Computed values

1. ordered Ga0.2Al0.8As(11-20) [R3m], 4.1 Å thick: DFT (PBE) surface energy 0.5 J/m2